formula & case & functional & remark & adsorbate binding energy Eb (more negative = stronger binding) [eV] \\
\hline
SiMe3(OH) adsorbed on amorphous SiO2 with 4.1 OH per nm² & coverage 0.69 × 10¹⁴ cm⁻², molecular state & HSE06-D3//r2SCAN+rVV10 & the same calculation in r2SCAN+rVV10 missed its lab check; one small patch, and a learned potential made the glass; the surface is metastable, as it has a lower form & -1.23 \\